{"formula": "Ni25Si9", "sg": "P-3", "case": "(2-1-11) surface, no spin", "xc": "DFT (r2SCAN)", "specific surface energy [J/m²]": 2.2}
{"formula": "Zr2SbP", "sg": "P63/mmc", "case": "(10-12) surface", "xc": "DFT (r2SCAN)", "specific surface energy [J/m²]": 1.5}
{"formula": "Nb₃Zn₃C", "sg": "No. 227", "case": "(211) surface plane", "xc": "DFT (r2SCAN)", "specific surface energy [J/m²]": 2.3}
{"formula": "SrMgSi", "sg": "No. 62", "case": "(101) surface plane", "xc": "DFT (r2SCAN)", "specific surface energy [J/m²]": 0.7}
{"formula": "calciotantite (CaTa₄O₁₁)", "case": "(101̄0) surface plane", "xc": "DFT (r2SCAN)", "specific surface energy [J/m²]": 1.3}
{"formula": "La₆GaSi₂", "sg": "No. 189", "case": "(101̄0) surface plane", "xc": "r2SCAN+rVV10", "specific surface energy [J/m²]": 1.0}
{"formula": "Mg8Hg3MoS12", "sg": "P1", "case": "(01-1) surface", "xc": "DFT (r2SCAN)", "specific surface energy [J/m²]": 0.5}
{"formula": "Ba₃GaN₃", "sg": "No. 176", "case": "(0001) surface plane", "xc": "DFT (r2SCAN)", "specific surface energy [J/m²]": 0.4}
{"formula": "AgZnInTe3", "sg": "I-42d", "case": "(106) surface", "xc": "r2SCAN+rVV10", "specific surface energy [J/m²]": 0.4}
{"formula": "PdGe₂", "sg": "No. 58", "case": "(011) surface plane", "xc": "DFT (r2SCAN)", "specific surface energy [J/m²]": 0.9}
{"formula": "PrPd₂Si₂", "sg": "No. 139", "case": "(102) surface plane", "xc": "DFT (r2SCAN)", "specific surface energy [J/m²]": 1.4}
{"formula": "Rh₂InTe", "sg": "No. 14", "case": "(011) surface plane", "xc": "DFT (r2SCAN)", "specific surface energy [J/m²]": 1.0}
{"formula": "Cu2CdSnTe2S2", "sg": "Fmm2", "case": "(012) surface", "xc": "DFT (r2SCAN)", "specific surface energy [J/m²]": 0.3}
{"formula": "C40 tantalum disilicide", "sg": "No. 181", "case": "(213̄1) surface plane", "xc": "DFT (r2SCAN)", "specific surface energy [J/m²]": 2.3}
{"formula": "K₈Ag₈Bi₇GaCl₄₀", "sg": "No. 2", "case": "(130) surface plane", "xc": "DFT (r2SCAN)", "specific surface energy [J/m²]": 0.1}
{"formula": "HgSnAs₂", "sg": "No. 122", "case": "(001) surface plane", "xc": "r2SCAN+rVV10", "specific surface energy [J/m²]": 0.7}